First-principles data

When Zr4WC5 (No. 12) is calculated with r²SCAN, the net magnetization is 0.00 μ_B/atom.
When Ti4ZnN2 (No. 63) is calculated with r²SCAN, the net magnetization is 0.00 μ_B/atom.
When Cu5Sn4 (C2) is calculated with r²SCAN, the net magnetization is 0.00 μ_B/atom.
We ran r²SCAN on MoNiP2 (No. 194) and found that its net magnetization is 0.00 μ_B/atom.
When Na2SrO2 (No. 164) is calculated with r²SCAN, the net magnetization is 0.00 μ_B/atom.
When Ti2IrO6 (No. 136) is calculated with r2SCANh, the net magnetization is 0.00 μ_B/atom.
When Yb2C (P-3m1) is calculated with r²SCAN (remark: the magnetic order is undecided), the net magnetization is 0.00 μ_B/atom.
We ran r²SCAN on TcSi15N31F (No. 146) (remark: the magnetic order is undecided) and found that its net magnetization is 0.06 μ_B/atom.